{"formula": "L21 AlMn2V", "case": "Ge_Al, 1 in 8", "xc": "PBE", "remark": "doubtful", "density of states within about 0.4 eV of the Fermi level [states/eV per atom]": 0.685, "spin polarisation near the Fermi level [%]": -81.46, "net spin moment of the cell [μB]": 14.95, "largest spin moment on one atom [μB]": 1.357}
{"formula": "2H graphite (C)", "case": "neutral Va_C (site 1 of 2), 36-atom cell, from the pure elements", "xc": "LCBOP (force field)", "remark": "doubtful: it includes the strain energy of another functional's geometry", "defect formation energy [eV]": 7.9}